compound  symmetry  system  method  remark  result  expt.
SrLa2P2Cl2  Cc  neutral P self-interstitial (P_i), 28-atom supercell, elemental reference states  LAK  doubtful: it includes the strain energy of another functional's geometry  formation energy 2.44 eV  -
HfSi5N8  I-4  neutral missing N atom (VN) (next to 3 Si), periodic cell with 28 atoms  r2SCAN  -  net spin moment of the cell 1 μB; largest spin moment on one atom 0.197 μB  -
(001)-oriented BaNi2As2 surface  C2/m  11.9 Å thick film  PBEsol  doubtful: it includes the strain energy of another functional's geometry  surface energy 0.91 J/m²  -
SnGeS4  P2/m  -  optB88-vdW  -  formation energy -0.43 eV per atom  -
ZrSeTe  P3m1  sheet, 2 layers  r2SCAN+rVV10  -  cleavage energy 0.32 J/m²  -
Cs2PtIBr3  Amm2  Te substituting for I, 1 in 4  SevenNet-0 (machine-learned potential)  -  substitution energy 1.16 eV  -
CrSi2  P6422  (0001) surface, 6.4 Å film  PBEsol  doubtful  work function 4.34 eV  CrSi2 (C40, P6222): work function = 3.9 eV
(001)-oriented orthorhombic platinum monosilicide surface  Pnma  8.9 Å thick film  rev-vdW-DF2  -  work function 4.99 eV  PtSi (Pnma): work function = 5.4 eV (approximate mid-value of reported values)
(110)-oriented Ba3ZnP2S surface  P4/mmm  16.5 Å thick film  PBE  -  electron affinity 2.92 eV  -
rutile VO2  P42/mnm  (100) surface, 11.3 Å film  r2SCAN  doubtful: it includes the strain energy of another functional's geometry  surface energy 0.73 J/m²  -
HfSnO4  I41md  N at the O position (NO) (next to 2 Hf and 1 Sn), 12.5% N substitution  PBEsol  doubtful  largest spin moment on one atom 0.536 μB  -
PbCdTe2  R-3m  Br substituting for Te, 1 in 14  PBEsol  -  lattice constant a 4.423 Å; lattice constant c 21.17 Å; mean distance from the doped site to its 6 nearest neighbours 3.212 Å; change in volume per atom 0.622 %  -
In4S5Se  C2  -  PBE  -  formation energy -0.50 eV per atom  -
HfZrS2Te2  Pm  neutral missing Zr atom (VZr), 24-atom supercell, elemental reference states  rev-vdW-DF2  -  formation energy 4.72 eV  -
(11-20)-oriented Re3N surface  P-6m2  4.2 Å thick film  PBEsol  -  mean distance to the nearest neighbour 2.127 Å; distance between the film's outermost nuclei 2.709 Å; shortest distance between two atoms 1.960 Å  -
Bi2Sb2STe5  P1  neutral Sb-on-Te antisite (SbTe) (site 1 of 5), 30-atom supercell, elemental reference states  PBE  doubtful: it includes the strain energy of another functional's geometry  formation energy 0.46 eV  -
(10-10)-oriented CrFeTe2 surface  P-3m1  10.4 Å thick film  PBEsol  -  surface energy 0.81 J/m²  -
FeCoNi  Imm2  -  EAM (force field)  -  volume 11.2 Å³ per atom  -
ZrWC2  -  (11-20)-cut slab, ~9 Å thick, indexed on the ordered crystal's axes, outermost W replaced by Mo  PBEsol  -  mean distance to the nearest neighbour 2.136 Å; height between the outermost atoms 7.911 Å; distance from a replaced site to the nearest atom of the rest of the film 2.025 Å  -
(010)-oriented Fe5Ni surface  Cmmm  7.8 Å thick film  AM05  doubtful: it includes the strain energy of another functional's geometry  surface energy 3.02 J/m²  -
ScTaB4  Pmmm  -  PBEsol  -  lattice constant a 3.084 Å; lattice constant b 3.358 Å; lattice constant c 5.358 Å  -
HfZr3O8  Amm2  neutral Zr vacancy (site 1 of 2), 24-atom cell, from the pure elements  PET-OMat-S (machine-learned potential)  -  formation energy 16.09 eV  -
SiC3  R3m  under -0.75% of biaxial strain in the (0001) plane ({111} on the underlying cubic axes)  PBEsol  -  lattice constant a 2.799 Å; lattice constant c 14.05 Å  -
δ-titanium(III) nitride  -  O at the N position (ON), 1-in-16 replacement  PBEsol  -  lattice constant a 4.209 Å; mean distance from the doped site to its 6 nearest neighbours 2.200 Å; change in volume per atom 0.350 %  -